SrLaGaO4 (strontium lanthanum gallate) (Cmcm), gap: G0W0, wavelength: 450, height: 90
functional: MPB, on r²SCAN with the gap of G0W0 from r²SCAN
smallest distance between the centers of two waveguides for 450 nm light: 865 nm

WRa3O6 (Fm-3m)
functional: MPB, on r²SCAN with the gap of HSE06
smallest distance between the centers of two waveguides for 450 nm light: 739 nm